First-principles data

Within r²SCAN, V4GeB4C in R3m is found to have a magnetization M of 0.00 μB/atom. Ba2CoTaO6 in P4/mbm, tetragonal was studied in r2SCAN+U, where its magnetization M equals 0.00 μB/atom. Fe2AuF3 in Fmm2, orthorhombic was studied in r2SCAN+U, where its magnetization M equals 0.00 μB/atom. Within r²SCAN, YTe2 in P4/nmm, tetragonal is found to have a magnetization M of 0.00 μB/atom.